Computed values

cubic In2O3, Sn_In-O_i associate, charge -1, on the In site with 6 O at 2.13 to 2.23 Å, atom: In with 7 O at 2.15 to 2.52 Å, 2.2 Å from the defect | DFT (r2SCAN) | ground-state partial charge on indium from Bader analysis 1.96 e | change in In Bader charge relative to the perfect crystal 0.03 e